First-principles data

* alpha-CoV2O6 [C2/m]: r²SCAN+U minimum of the donor d character at the valence band edge and the acceptor d character at the conduction band edge 51 %
* Nb2Mn2Ba4O11 [I4/mmm]: r²SCAN+U minimum of the donor d character at the valence band edge and the acceptor d character at the conduction band edge 4 %
* VMnCuO4 [Cmcm]: r²SCAN+U minimum of the donor d character at the valence band edge and the acceptor d character at the conduction band edge 2 %
* MoFeO3 [P-1]: r²SCAN+U minimum of the donor d character at the valence band edge and the acceptor d character at the conduction band edge 65 %
* NbAg2KSe4 [I-42m]: r²SCAN+rVV10 minimum of the donor d character at the valence band edge and the acceptor d character at the conduction band edge 21 %
* V4Co3CaO12 [R-3]: r²SCAN+U minimum of the donor d character at the valence band edge and the acceptor d character at the conduction band edge 5 %
* Mo2FeKO8 [P-3m1]: r²SCAN+U minimum of the donor d character at the valence band edge and the acceptor d character at the conduction band edge 4 %
* MoMnMg2O6 [R3]: r²SCAN+U+rVV10 minimum of the donor d character at the valence band edge and the acceptor d character at the conduction band edge 45 %
* Mn2Mo2O7F2 [P2/m]: r²SCAN+U minimum of the donor d character at the valence band edge and the acceptor d character at the conduction band edge 50 %
* TiMnBeO4 [Imma]: r²SCAN+U minimum of the donor d character at the valence band edge and the acceptor d character at the conduction band edge 48 %
* VMnNaO4 [Cmcm]: r²SCAN+U minimum of the donor d character at the valence band edge and the acceptor d character at the conduction band edge 52 %